Rh₃P₂ in #115
functional: DFT (r2SCAN)
density of states N(E) averaged over approximately EF ± 0.2 eV: 0.457 states/eV per atom
directionally averaged bare plasma frequency: 3.690 eV
basal-plane Drude plasma energy ħω_p: 3.466 eV
free-carrier plasma energy in the c direction: 4.102 eV
bulk resistivity × MFP, directional mean: 15.51 10⁻¹⁶ Ω m²
(ρλ)_ab: 16.55 10⁻¹⁶ Ω m²